HSE06+SOC run on AlₓGa₁₋ₓAs (x = 0.1875)/AlAs heterostructure grown on GaAs(110) finished: conduction band discontinuity ΔE_c (positive if higher in the second layer) = -0.036 eV, valence band discontinuity ΔE_v (positive if higher in the first layer) = 0.470 eV, theoretical band gap of the first layer = 1.534 eV, theoretical band gap of the second layer = 1.969 eV
HSE06+SOC run on InAs/In₀.₃₇₅Al₀.₆₂₅As₀.₃₁₂₅Sb₀.₆₈₇₅ heterostructure grown on InAs(001) finished: conduction band discontinuity ΔE_c (positive if higher in the second layer) = 1.191 eV, valence band discontinuity ΔE_v (positive if higher in the first layer) = -0.263 eV, theoretical band gap of the first layer = 0.300 eV, theoretical band gap of the second layer = 1.227 eV
HSE06+SOC run on Si/Ge₁₋ₓSnₓ (x = 0.125) heterostructure grown on Ge(001) finished: conduction band discontinuity ΔE_c (positive if higher in the second layer) = 0.692 eV, valence band discontinuity ΔE_v (positive if higher in the first layer) = -0.777 eV, theoretical band gap of the first layer = 0.469 eV
a dielectric-dependent hybrid+SOC run on SrZrₓSn₁₋ₓO₃ (x = 0.5)/Sr₀.₅Pb₀.₅Hf₀.₇₅Ti₀.₂₅O₃ heterostructure grown on KTaO₃(001) (remark: this method failed a lab check: barrier for electrons) finished: conduction band discontinuity ΔE_c (positive if higher in the second layer) = -1.568 eV
HSE06+SOC run on GaAs₁₋ₓSbₓ (x = 0.5)/InₓAl₁₋ₓAs (x = 0.375) heterostructure grown on InP(001) finished: conduction band discontinuity ΔE_c (positive if higher in the second layer) = 0.186 eV, valence band discontinuity ΔE_v (positive if higher in the first layer) = 0.684 eV, theoretical band gap of the first layer = 0.741 eV, theoretical band gap of the second layer = 1.611 eV
HSE06+SOC run on InSb/InAs₁₋ₓSbₓ (x = 0.625) heterostructure grown on InAs₀.₃₇₅Sb₀.₆₂₅(001) (remark: a layer has next to no gap) finished: conduction band discontinuity ΔE_c (positive if higher in the second layer) = -0.397 eV, valence band discontinuity ΔE_v (positive if higher in the first layer) = 0.257 eV, theoretical band gap of the first layer = 0.113 eV, theoretical band gap of the second layer = -0.027 eV
HSE06+SOC run on Ge/Si₁₋ₓSnₓ (x = 0.03125) heterostructure grown on Si₀.₅Ge₀.₅(001) finished: conduction band discontinuity ΔE_c (positive if higher in the second layer) = -0.607 eV, valence band discontinuity ΔE_v (positive if higher in the first layer) = 0.749 eV, theoretical band gap of the first layer = 0.681 eV, theoretical band gap of the second layer = 0.824 eV
a dielectric-dependent hybrid+SOC run on β-AlGaO₃/β-(AlₓGa₁₋ₓ)₂O₃ (x = 0.125) heterostructure grown on β-Ga₂O₃(2̄01) finished: conduction band discontinuity ΔE_c (positive if higher in the second layer) = -0.660 eV, theoretical band gap of the first layer = 6.054 eV, theoretical band gap of the second layer = 5.247 eV
HSE06+SOC run on In0.0625Al0.9375P0.125Sb0.875/InAs0.625P0.25Sb0.125 on GaSb(001) finished: conduction band discontinuity ΔE_c (positive if higher in the second layer) = -1.172 eV, valence band discontinuity ΔE_v (positive if higher in the first layer) = 0.111 eV, theoretical band gap of the first layer = 1.378 eV, theoretical band gap of the second layer = 0.317 eV
HSE06+SOC run on In₀.₀₆₂₅Ga₀.₉₃₇₅As₀.₀₆₂₅Sb₀.₉₃₇₅/InAs heterostructure grown on Al₀.₁₂₅Ga₀.₈₇₅Sb(001) finished: conduction band discontinuity ΔE_c (positive if higher in the second layer) = -0.733 eV, valence band discontinuity ΔE_v (positive if higher in the first layer) = 0.549 eV, theoretical band gap of the first layer = 0.435 eV, theoretical band gap of the second layer = 0.251 eV
a dielectric-dependent hybrid+SOC run on β-(AlₓIn₁₋ₓ)₂O₃ (x = 0.75)/β-(AlₓGa₁₋ₓ)₂O₃ (x = 0.375) heterostructure grown on β-Al₁.₅In₀.₅O₃(2̄01) finished: conduction band discontinuity ΔE_c (positive if higher in the second layer) = -0.445 eV, theoretical band gap of the first layer = 6.111 eV, theoretical band gap of the second layer = 5.675 eV
HSE06+SOC run on CdS₁₋ₓTeₓ (x = 0.0625)/AlP₁₋ₓSbₓ (x = 0.625) heterostructure grown on InP(110) (remark: this method failed a lab check: barrier for electrons) finished: conduction band discontinuity ΔE_c (positive if higher in the second layer) = 0.846 eV
HSE06+SOC run on In₀.₆₈₇₅Ga₀.₃₁₂₅As₀.₃₇₅P₀.₆₂₅/In₀.₆₈₇₅Ga₀.₃₁₂₅As₀.₂₅P₀.₇₅ heterostructure grown on InP(001) finished: conduction band discontinuity ΔE_c (positive if higher in the second layer) = 0.065 eV, valence band discontinuity ΔE_v (positive if higher in the first layer) = 0.030 eV, theoretical band gap of the first layer = 1.037 eV, theoretical band gap of the second layer = 1.131 eV
HSE06+SOC run on AlₓGa₁₋ₓAs (x = 0.125)/In₀.₁₂₅Ga₀.₈₇₅As₀.₁₈₇₅P₀.₈₁₂₅ heterostructure grown on GaAs(001) finished: conduction band discontinuity ΔE_c (positive if higher in the second layer) = 0.157 eV, valence band discontinuity ΔE_v (positive if higher in the first layer) = 0.182 eV, theoretical band gap of the first layer = 1.439 eV, theoretical band gap of the second layer = 1.778 eV
HSE06+SOC run on InAs₁₋ₓPₓ (x = 0.5625)/In₀.₉₃₇₅Al₀.₀₆₂₅As₀.₈₇₅P₀.₁₂₅ heterostructure grown on InAs(001) finished: conduction band discontinuity ΔE_c (positive if higher in the second layer) = -0.119 eV, valence band discontinuity ΔE_v (positive if higher in the first layer) = -0.090 eV, theoretical band gap of the first layer = 0.687 eV, theoretical band gap of the second layer = 0.477 eV
HSE06+SOC run on Ge/InₓAl₁₋ₓAs (x = 0.0625) heterostructure grown on GaAs(110) (remark: this method failed a lab check: barrier for electrons) finished: conduction band discontinuity ΔE_c (positive if higher in the second layer) = 0.030 eV